Simulation summary

Calculations on the reaction Rh(Me-amd)(CO)2* → Rh(CH3NC(CH3)NCH2)(CO)2* + H* on Rh(111) precovered with 6.4 CH3 per nm² (1.57 nm² cell, Me-amd: N,N'-dimethylacetamidinate) with harmonic transition-state theory on r2SCAN+rVV10//rev-vdW-DF2 (remark: the same calculation in rev-vdW-DF2 missed its lab check on clean surfaces' barriers; the slab's lower magnetic state isn't used; may be too fast, as any rise to the separated fragments isn't counted) yield a log10 of the forward rate constant in s⁻¹ (200 °C) of 4.3, a log10 of the forward rate constant in s⁻¹ (300 °C) of 5.8 and a log10 of the forward rate constant in s⁻¹ (400 °C) of 6.9.
With harmonic transition-state theory on RPBE//rev-vdW-DF2, we obtain for hydrogen transfer to the surface (SiH2Cl2* → SiHCl2* + H*) on Si-terminated TaSi2(10-12) with an initial Si adatom density of 11.8 nm⁻² (slab cell with a surface area of 1.53 nm²) a log10 of the backward rate constant in s⁻¹ (300 °C, per site at unit coverages) of -4.8 and a log10 of the reaction probability per collision from the gas (300 °C) of -13.3.
With B3LYP-D4/C-PCM, we obtain for the 1st TS of Al-N scission in AlN wet etching (etchant HF, water solvent, cluster model Al(OH)2(H2O)-NHAl(OH)2(H2O)) (3 further explicit waters, etchant at 1 mol/L, a path on which the metal first binds the new group; at this point: Al-F forms) a Al-N distance (bond to the leaving group) of 1.908 Å, a magnitude of the imaginary frequency of 94 cm-1, a Al-F distance (forming bond) of 2.594 Å and an angle between the forming bond and the bond to the leaving group of 78 degrees.
Calculations on the oxygen-silicon pair (OAs–SiAs) in ZB GaAs (q = 0, point group Cs) with PBEsol at r2SCAN's lattice yield a mean distance from O to 3 Ga neighbours (for the defect's O, 64-site cell, one k-point) of 2.020 Å and a mean distance from Si to 4 Ga neighbours (for the defect's Si, 64-site cell, one k-point) of 2.371 Å.
With HSE06, we obtain for the germanium-nitrogen pair (GeY–NO) in cubic Y2O3 (charge -1, spin 1/2, on the Y site with 6 O at a mean 2.28 Å, about C1 symmetry, nucleus: N with 1 Ge at 1.82 Å and 3 Y at 2.30 to 2.41 Å, part of the defect, 1.82 Å from the atom with the most spin) (remark: this charge is never the stable one) a net p spin on the atom (in its PAW sphere) of 0.108 electrons.
With r2SCAN + Kubo-Greenwood on PBEsol geometries, we obtain for random substitution of aluminum by magnesium in Al [Fm-3m, cubic] (concentration of 25.0 per 100 host sites, no thermal vibrations, isotropic average) a residual resistivity of 9.3 μΩ cm and a residual resistivity per defect concentration of 0.37 μΩ cm per % of sites.
Calculations on the reaction OH* + aniline → NHPh* + H2O (surface group's replacement) on hydroxylated In2O3 (bixbyite) (111), 3.4 bridging OH/nm^2 (in-plane supercell area 1.78 nm²) with r2SCAN+rVV10 (remark: not checked against measurements; a higher saddle may lie on the way; the path ends above the lowest product, and the step's own rise may be far lower; the product isn't quite the equation's) yield an overall barrier (largest rise from any state to a later one, desorption included) of 2.06 eV.
With PBE0-D3(BJ)//ωB97X-D3(BJ), we obtain for the gas-phase abstraction Rh(EtCp)(CO)2 + Cl → Rh(cyclo[C(CH2CH2)CHCHCHCH])(CO)2 + HCl (remark: the same calculation in ωB97M-V missed its lab check on transition metals' reaction enthalpies) a reaction enthalpy at 298 K of -13.9 kJ/mol.
Calculations on the reaction Sc(Me-amd)Cp2* → Sc(Me-amd)(Cp)* + (Cp)* on Al/Sc-terminated Al3Sc(111) precovered with 3.4 C2H5 per nm² (2.03 nm² cell, Me-amd: N,N'-dimethylacetamidinate) with harmonic transition-state theory on RPBE//rev-vdW-DF2 (remark: any barrier to entering the layer is left out; may be too fast, as any rise to the separated fragments isn't counted) yield a log10 of the reaction probability per collision from the gas (300 °C, if the layer doesn't block it) of -34.2.
Calculations on the cleavage of the Ge–Si bond by HF in water for the GeHF2-SiH3 cluster model of SiGe (1 M etchant, +3 explicit H2O, direct reaction, no adduct formed) with DLPNO-CCSD(T)/CBS//B3LYP-D4 plus ωB97M-V/SMD solvation (remark: this method missed its lab check) yield a Gibbs energy of the product complex relative to the separated reactants (25 °C) of 9.7 kJ/mol.
Calculations on a Ti atom (in C6H18N3Ti; bonded to 3 N, and to 2 Co of the surface) of the adsorbed product of the step Ti(NMe2)4 → Ti(NMe2)3* + NMe2* on pristine cobalt (0001) substrate (θ = 1.19 nm⁻²) with r2SCAN ΔSCF on r2SCAN+rVV10 geometries (remark: its lab check passed, but had no case like this; its calibration, in a metal, may not carry over; the product may have lower forms; less sure for a transition metal in a compound) yield a core-level Ti 2p3/2 binding energy (from the Fermi level, calibrated to one measured line) of 454.63 eV.
With r2SCAN+rVV10//rev-vdW-DF2, we obtain for the reaction Ni(dmap)2* → Ni(dmap)* + dmap* on Ni/Si-terminated NiSi(111) precovered with 10.4 O per nm² (1.54 nm² cell, dmap: 1-dimethylamino-2-propoxide) (remark: the same calculation in rev-vdW-DF2 missed its lab check on clean surfaces' barriers; the surface itself rearranges; the layer rearranges into a lower form than its reference; the layer has a lower arrangement that the search missed; the barrier may be far too high, as the path may not begin at the reactant's lowest pose; counts from the reactant's rearranged layer; the top may be too high, as its layer is in a higher form than the reactant's; may include a further rebuilding of the surface; a lower path may have been missed) a reverse activation barrier from the separately adsorbed products of 5.06 eV.
With HSE06-D3(BJ)//r2SCAN+rVV10, we obtain for the etch step (*N)Si(OH)3 + H2O(g) + H2O(g) → *NH + H2O(g) + Si(OH)4(g) (H2O breaking the last Si-N back bond, with a second H2O as the proton's relay; once the site has reacted with 2 H2O; the site also has a dative bond to *NH2) on (10-10) face of beta-Si3N4 carrying 4.5 NH2 and 4.5 NH groups per square nanometer (A_cell = 1.32 nm²) (remark: r2SCAN+rVV10 missed its lab check on barriers; a barrierless path may exist; a higher saddle may lie on the way; a lower path may exist) an activation barrier (from the adsorbed state) of 1.35 eV, a transition-state energy (relative to the separated reactants) of 0.03 eV, a reverse barrier (from an intermediate) of 1.97 eV and an overall barrier (largest rise from any state to a later one, desorption included) of 1.86 eV.
With r2SCAN with HSE06 band edges, we obtain for arsenic at the magnesium position (AsMg) in ordered Mg0.5Zn0.5O [Pmc21, orthorhombic] (ordered structure, atoms exchanged with the bulk elements) (remark: not checked against measurements) a formation energy with Fermi level in mid gap of 4.33 eV and a most stable charge with Fermi level in mid gap of 1 e.
With HSE06 on r2SCAN geometries, we obtain for an In atom (neighbours O at 2.13, 2.16, 2.17 and 2.28 Å; H at 1.75 Å; nearest metal Ga at 3.16 Å; 1.75 Å from the defect) at two interstitial H from a split H2 (charge 0; as one H on metal and a hydroxyl; the metals nearest to either H are In at 1.7 Å, Zn at 2.5 Å, Ga at 2.6 Å, In at 2.6 Å and Ga at 3.0 Å) in amorphous In-Ga-Zn oxide (In:Ga:Zn = 2:1:1) (remark: such values missed their lab check, which had only other elements; a learned potential made the glass; the structure isn't a minimum in HSE06) a quadrupole coupling C_Q of ¹¹⁵In of -336 MHz and a field-gradient asymmetry η of 0.68.
Calculations on the reaction Cr* + F* + Hacac(g) → Cr(acac)* + HF(g) at a top Cr atom (originally bonded to 5 F) on CrF3(01-12) surface at its five-coordinated site (1.27 nm² slab cell) with rev-vdW-DF2//r2SCAN+rVV10 (remark: not checked against measurements; its electronic state is in doubt) yield a reaction energy of the ligand's uptake of -1.36 eV.
Calculations on a Hf atom (bonded to 6 O at 1.95 to 2.47 Å; 2.5 Å from the defect's centre; 0.6 Å into the amorphous HfO2 from the SiO2/HfO2 interface nearest the channel's upper face) at an O vacancy (charge 0; 1.6 Å into the amorphous HfO2 from the SiO2/HfO2 interface nearest the channel's upper face) in a stack of HfO2/SiO2/Si(001) with HSE06 ΔSCF (remark: atoms' shifts narrowly missed their lab check; one small model of the interface; atoms move off their sites; the defect has rebonded away from its first site; without the defect, a final state kept from drawing electrons into an empty level; a final state kept from drawing electrons into an empty level; the frozen core made Hf's shifts 21% too large in test molecules) yield a core-level Hf 4f binding-energy shift (relative to the same atom without the defect) of -0.69 eV.
With ωB97M-V/SMD//B3LYP-D4, we obtain for the first transition state in the aqueous oxidation of the Si-Si bond of SiF3-Si(SiH3)2GeH3 (a cluster model of SiGe) by H2O2 (3 further explicit waters, etchant at 1 mol/L, multistep oxidation; at this point: Si-O forms and H transfer) a Si-Si Wiberg bond order (bond to the leaving group) of 0.86, an intrinsic atomic orbital charge on the central Si of 1.67 e, an intrinsic atomic orbital charge on the leaving Si of -0.23 e and a Si-O Wiberg bond order (forming bond) of 0.41.
Calculations on hydrogen interstitial defect in amorphous In-Ga-Zn oxide of metal composition In:Ga:Zn = 2:1:3 (site-averaged) with HSE06 (relaxed in HSE06) + transition-state theory with r2SCAN prefactors (remark: a learned potential made the glass; not checked against measurements; in r2SCAN it would probably ionise first at some sites) yield a log10 of the lowest-barrier hop's rate per second (charge -1, H moves among the metals, at 100 °C) of 3.4.
Calculations on the aluminum-magnesium pair (AlC–MgC) in cubic diamond (C) (charge 0, spin 1/2, about Cs symmetry, nucleus: C with 4 C at 1.53 to 1.55 Å, 2.43 Å from the atom with the most spin, mean of 4 alike) with HSE06 yield an isotropic ¹³C hyperfine coupling a of 10.9 MHz, an axial ¹³C hyperfine coupling b (A∥ = a + 2b) of 3.11 MHz, a net spin on the atom (in its Voronoi cell) of 0.021 electrons, a net s spin on the atom (in its PAW sphere) of 0.002 electrons and a net p spin on the atom (in its PAW sphere) of 0.015 electrons.
With HSE06 on r2SCAN+rVV10 geometries, we obtain for zinc blende GaN with Mg on 25% of the cation sites and W on 8.33% of the cation sites (stress-free, one quasi-random Ga32Mg12W4N48 cell) (remark: not checked against measurements) an energy relative to the wurtzite phase of -18.4 meV per formula unit.
Calculations on an In atom (bonded to 6 O; to 5 O without the defect; 3.99 Å from the defect) at an O vacancy holding one H (charge -1; as H on metal; the missing O was bonded to 3 In and 1 Ga; nearest metals In at 2.1 Å, In at 2.2 Å, Ga at 2.5 Å, In at 2.7 Å and In at 3.6 Å) in amorphous In-Ga oxide (In:Ga = 3:1) with HSE06 on r2SCAN geometries (remark: such values missed their lab check, which had only other elements; a learned potential made the glass; it may ionize in a larger cell; metals trap two of the electrons, and in HSE06 such forms are almost never as stable as charge +1) yield a quadrupole coupling C_Q of ¹¹⁵In of -229 MHz.
With rev-vdW-DF2, we obtain for C2H4 adsorbate on Al/Cu-terminated η2-CuAl(001) slab (axes b < c < a) a zero-point energy change on adsorption of 0.03 eV, a net Bader charge on the adsorbate of -1.33 e, a work function change on adsorption (one adsorbate per 1.23 nm²) of 0.20 eV and a highest harmonic wavenumber of the adsorbate of 2930 cm-1.
With r2SCAN+rVV10, we obtain for an S atom (bonded to 2 C, and to 2 Cu of the surface) of intact adsorbed Et2S on pristine copper (111) substrate (θ = 1.14 nm⁻²) a bond length S-C of 1.83 Å, a bond length S-Cu (to the surface) of 2.29 Å and a height above the adsorbate-free surface's top heavy atom of 2.0 Å.